DFT results

| crystal | space group | system | theory | result |
|---|---|---|---|---|
| TeSe<sub>2</sub>(10-110) surface | R-3m | terminated by Se over Se, Te and Se | r2SCAN+rVV10 | outer atoms move out from slab middle (Se) 0.02 Å |
| KNaFeSi<sub>4</sub>O<sub>10</sub>(001) surface | P-1 | terminated by O over O and NaFe | r2SCAN+U | outer atoms move out from slab middle (O) -0.17 Å |
| BaZnGe | P63/mmc | (0001) surface, ending in half a plane of Ba over ZnGe | r²SCAN | outer atoms move out from slab middle (Ba) -0.43 Å |
| SrPdTeO<sub>6</sub>(11-22) surface | P312 | terminated by O over 2 O | r²SCAN | outer atoms move out from slab middle (O) -0.10 Å |
| CoRhAs | Pnma | (001) surface, ending in Rh over As | r²SCAN | outer atoms move out from slab middle (Rh) -0.25 Å |
| RbAuO(001) surface | I4/mmm | terminated by RbAuO over RbAuO | r²SCAN | outer atoms move out from slab middle (Rb) -0.03 Å; outer atoms move out from slab middle (Au) -0.06 Å; outer atoms move out from slab middle (O) -0.07 Å |
| RuAl<sub>6</sub>(001) surface | Cmcm | terminated by a half layer of Al over Al | r²SCAN | outer atoms move out from slab middle (Al) 0.01 Å |
| ordered AgTe<sub>0.5</sub>S<sub>1.5</sub>(010) surface | Cc | terminated by S over Ag | r²SCAN | outer atoms move out from slab middle (S) 0.01 Å |
| ScPdZn(001) surface | Cmcm | terminated by a half layer of Zn over ScPd | r²SCAN | outer atoms move out from slab middle (Zn) -0.22 Å |
| barium superoxide (Ba(O<sub>2</sub>)<sub>2</sub>) | P2<sub>1</sub>/c | (010)-oriented surface, terminated by O over O and Ba | r²SCAN | outer atoms move out from slab middle (O) 0.03 Å |
| BaMnP<sub>2</sub>O<sub>7</sub>(01-1) surface | P-1 | terminated by O over O and Ba | r2SCAN+U | outer atoms move out from slab middle (O) -0.38 Å |
| LiLa<sub>2</sub>HO<sub>3</sub>(011) surface | Immm | terminated by a half layer of LiH over O | r²SCAN | outer atoms move out from slab middle (Li) 0.03 Å; outer atoms move out from slab middle (H) 0.34 Å |
| RbTmS<sub>2</sub>(10-11) surface | R-3m | terminated by a half layer of Rb over S | r2SCAN+rVV10 | outer atoms move out from slab middle (Rb) 0.30 Å |
| ReB2-type WB2 | P63/mmc | (10-11) surface, ending in B over B and W | r²SCAN | outer atoms move out from slab middle (B) -0.91 Å |
| Au<sub>2</sub>ZrAl(111) surface | Fm-3m | terminated by a half layer of Al over Au | r²SCAN | outer atoms move out from slab middle (Al) -0.37 Å |
| Ho<sub>6</sub>Ni<sub>2</sub>Sn(101) surface | Immm | terminated by a half layer of Sn over HoNi | r²SCAN | outer atoms move out from slab middle (Sn) -0.35 Å |
| BaSr<sub>3</sub>Ir(001) surface | P2<sub>1</sub> | terminated by BaSr over Ir | r2SCAN+rVV10 | outer atoms move out from slab middle (Sr) 0.00 Å; outer atoms move out from slab middle (Ba) 0.10 Å |
| CaPdSi | P21/c | (010) surface, ending in CaPdSi over CaPdSi | r²SCAN | outer atoms move out from slab middle (Pd) -0.34 Å; outer atoms move out from slab middle (Si) -0.15 Å; outer atoms move out from slab middle (Ca) 0.00 Å |
| orthorhombic potassium cyanide(100) surface | Pmmn | terminated by a half layer of KCN over KCN | r²SCAN | outer atoms move out from slab middle (K) 0.06 Å; outer atoms move out from slab middle (C) -0.10 Å; outer atoms move out from slab middle (N) 0.10 Å |
| GdTiO3 | Pnma | (001) surface, ending in 2 O over O | r²SCAN | outer atoms move out from slab middle (O) -0.19 Å |
| Au<sub>2</sub>HfAl(100) surface | Fm-3m | terminated by a half layer of Au over HfAl | r²SCAN | outer atoms move out from slab middle (Au) -0.27 Å |
| CrRh<sub>2</sub>Se<sub>4</sub>(100) surface | C2/m | terminated by a half layer of Cr over 2 Se | r²SCAN | outer atoms move out from slab middle (Cr) -0.23 Å |
| MgZnCoF<sub>6</sub>(10-10) surface | P-31c | terminated by ZnF<sub>2</sub> (out of ZnCoF<sub>4</sub>) over CoF<sub>2</sub> (out of ZnCoF<sub>4</sub>) and Mg<sub>2</sub>F<sub>4</sub> | r2SCAN+U | outer atoms move out from slab middle (Zn) -0.19 Å; outer atoms move out from slab middle (F) 0.03 Å |
| PtP<sub>2</sub>S<sub>6</sub>(001) surface | C2 | terminated by 3 S over P | r2SCAN+rVV10 | outer atoms move out from slab middle (S) 0.01 Å |